Computed values

compound  system  theory  remark  ionization potential (IP) [eV]
GeSb2Te4  sheet  rev-vdW-DF2  doubtful  4.5
Na2H6SnS6  sheet  HSE06@PBE  -  6.5
MgP2SnS6  2D slab, isotropic in-plane strain of -1.6%  DFT (r2SCAN)  -  5.7
Pt3SeS5  2D slab  DFT-PBE  doubtful  6.3
TaRhS4  2D slab  DFT (LDA)  -  6.0
Sc2SSeTe  sheet  DFT-PBE  doubtful  5.6
VReSe2S2  2D slab, uniaxial strain of -1% in the sheet plane, transverse to the shortest primitive vector  DFT-PBEsol  doubtful  5.4
stannic sulfide (SnS2)  2D slab  DFT (r2SCAN)  -  6.7